Q: What does r2SCAN give for Pt2SSe2Te [Cm] (remark: doubtful: it includes the strain energy of another functional's geometry)?
A: The formation energy from the elements is -0.40 eV/atom.